First-principles data

According to r²SCAN, ZnScGaO4 [R3m] (at 600 K) has a Λ_median of heat-carrying phonons of 27 nm, a median heat-carrier speed of 3.4 km/s and a τ_median of heat-conducting phonons of 7.6 ps.